Computed values

hybrid DFT (HSE06) predicts that Cd substituting for Zn (site 2 of 3) in HgZn3Se2Te2 (R3m) (1 in 12) has an energy of substitution of 0.00 eV.
DFT (PBEsol) gives sulfur at the selenium position in Y₅NiSe₄ (yttrium nickel selenide) (I4/m) (1 in 12) an energy of substitution of -0.48 eV.
r2SCAN+SOC gives arsenic at the bismuth position (site 1 of 2) in Ba₂Bi₂O₇ (barium bismuth oxide) (Imma) (1 in 8) (remark: doubtful: it includes the strain energy of another functional's geometry) an energy of substitution of -1.10 eV.
DFT (r2SCAN) gives indium at the gold position (next to 10 Au and 2 Sn) in zeta′-Au₅Sn (1 in 20) (remark: doubtful) an energy of substitution of -0.46 eV.
hybrid DFT (HSE06) gives silicon at the phosphorus position (site 1 of 8) in ordered In₀.₃₇₅Al₀.₆₂₅P (R3m) (1 in 24) (remark: doubtful: it includes the strain energy of another functional's geometry) an energy of substitution of 2.35 eV.
r2SCAN+SOC predicts that palladium at the platinum position in Hf₅Co₂Pt intermetallic (Fmmm) (1 in 4) (remark: doubtful: it includes the strain energy of another functional's geometry) has an energy of substitution of 1.28 eV.
DFT (PBEsol) predicts that radium at the potassium position in KBe₂BO₃F₂ (R32) (1 in 4) has an energy of substitution of 0.99 eV.
PET-OMat-S+D3(BJ) (machine-learned potential) predicts that antimony at the selenium position (site 2 of 2) in Se₂S (P2₁) (1 in 24) has an energy of substitution of 0.19 eV.
rVV10 predicts that chlorine at the sulfur position (site 3 of 4) in WSnS₄ (tungsten tin sulfide) (P-3m1) (1 in 24) has an energy of substitution of 1.02 eV.
hybrid DFT (HSE06) gives strontium at the yttrium position in Y₃AuAl₃Ge₂ (yttrium gold aluminum germanide) (P31m) (1 in 9) an energy of substitution of 1.07 eV.
DFT (PBEsol) gives thallium at the tin position (next to 4 Si) in ordered Sn₀.₃₇₅Ge₀.₃₇₅Si₀.₂₅ (Pmm2) (1 in 12) an energy of substitution of 0.80 eV.
DFT (PBEsol) gives Pb substituting for Cu in CuBS2 (I-42d) (1 in 8) an energy of substitution of 4.36 eV.
hybrid DFT (HSE06) predicts that silicon at the carbon position (next to 6 Ti) in Zr₂WTi₂C₅ (zirconium tungsten titanium carbide) (R-3m) (1 in 20) has an energy of substitution of 2.83 eV.
DFT (r2SCAN) predicts that Cd substituting for Al in W3Al (Pm-3n) (1 in 8) has an energy of substitution of 2.60 eV.
r2SCAN+D3(BJ)-ATM gives germanium at the phosphorus position (site 4 of 5) in In₄Al₂NP₅ (Pm) (1 in 10) an energy of substitution of 1.78 eV.
MS1 gives magnesium at the manganese position in AlB2-type MnB₂ (1 in 8) (remark: doubtful: it includes the strain energy of another functional's geometry) an energy of substitution of 0.93 eV.
DFT (PBEsol) gives lead at the tin position in La₉AlSn₂ intermetallic (P4/mmm) (1 in 4) an energy of substitution of 0.42 eV.
TM predicts that P substituting for Se (site 4 of 6) in ZrSn4S4Se6 (P3m1) (1 in 18) (remark: doubtful: it includes the strain energy of another functional's geometry) has an energy of substitution of 1.91 eV.
hybrid DFT (HSE06) predicts that V substituting for Nb in NbW3Mo2C3 (P3m1) (1 in 4) has an energy of substitution of 0.13 eV.
r2SCAN+D3(BJ)-ATM predicts that Bi substituting for Ge in Zn2GeO4 (R-3) (1 in 6) has an energy of substitution of 3.90 eV.
BLYP predicts that silicon at the oxygen position (next to 3 Ga) in InGaZnO₄ (indium gallium zinc oxide) (R3m) (1 in 28) (remark: doubtful: it includes the strain energy of another functional's geometry) has an energy of substitution of 5.68 eV.
hybrid DFT (HSE06) gives phosphorus at the arsenic position (4-fold site) in Ca₂Cu₄GeAs₃ (C222) (1 in 9) an energy of substitution of 0.13 eV.
r2SCAN+SOC gives zirconium at the silver position in L1₂-ordered Pt₃Ag (1 in 8) an energy of substitution of -4.64 eV.
DFT (LDA) predicts that iron at the platinum position in V₇Pt intermetallic (Im-3m) (1 in 4) (remark: doubtful: it includes the strain energy of another functional's geometry) has an energy of substitution of 0.61 eV.